* NaBaSnBiO$_{6}$ [No. 216]: DFT-LDA (remark: doubtful) average DOS within approximately ±0.2 eV of the Fermi level 0.178 states/eV per atom
* TiVO$_{4}$ (titanium vanadium oxide) [No. 119], +2.4% (001) biaxial strain: r²SCAN average DOS within approximately ±0.2 eV of the Fermi level 0.564 states/eV per atom, DOS spin polarization near E$_{F}$ 99.98 %, maximum spin magnetic moment on a single atom 0.863 μ_B
* TiMo$_{2}$S$_{6}$ (titanium molybdenum sulfide), two-dimensional crystal: GGA-PBE average DOS within approximately ±0.2 eV of the Fermi level 0.223 states/eV per atom
* TiPdSi$_{2}$ (titanium palladium silicide) [No. 26], -2.4% [001] uniaxial strain: GGA-PBE average DOS within approximately ±0.2 eV of the Fermi level 0.427 states/eV per atom, energy difference ΔE with respect to the unstrained lattice 2.259 meV per atom, axial stress under uniaxial loading (tensile positive) -2.077 GPa
* NiCu4Al2 [R3m], +2.25% biaxial strain in the (0001) plane, other dimensions held: GGA-PBE average DOS within approximately ±0.2 eV of the Fermi level 0.397 states/eV per atom, energy difference ΔE with respect to the unstrained lattice 10.17 meV per atom, average in-plane stress (tensile positive) 5.561 GPa
* Sr2RuSnO6 [C2/m], +2% biaxial strain in the (100) plane, other dimensions held: DFT-LDA average DOS within approximately ±0.2 eV of the Fermi level 0.500 states/eV per atom, DOS spin polarization near E$_{F}$ -97.18 %, maximum spin magnetic moment on a single atom 1.327 μ_B
* Ga3AsSb2 [P3m1]: WC (remark: doubtful) average DOS within approximately ±0.2 eV of the Fermi level 0.040 states/eV per atom
* Sr$_{2}$AsH [No. 123]: GGA-PBEsol (remark: doubtful) average DOS within approximately ±0.2 eV of the Fermi level 0.046 states/eV per atom
* HfVNb$_{2}$N$_{4}$ (hafnium vanadium niobium nitride) [No. 10]: GGA-PBEsol average DOS within approximately ±0.2 eV of the Fermi level 0.540 states/eV per atom, DOS spin polarization near E$_{F}$ 12.72 %, maximum spin magnetic moment on a single atom 0.591 μ_B
* PbHgTe$_{2}$ (lead mercury telluride) [No. 166]: GGA-PBE average DOS within approximately ±0.2 eV of the Fermi level 0.360 states/eV per atom, mean Fermi speed 6.250 10⁵ m/s
* CuVSSe [No. 25]: DFT-LDA average DOS within approximately ±0.2 eV of the Fermi level 0.444 states/eV per atom, mean Fermi speed 2.539 10⁵ m/s, DOS spin polarization near E$_{F}$ 98.91 %, maximum spin magnetic moment on a single atom 2.201 μ_B
* NbWS2Se2 [P3m1]: PBE+D3(BJ) average DOS within approximately ±0.2 eV of the Fermi level 0.462 states/eV per atom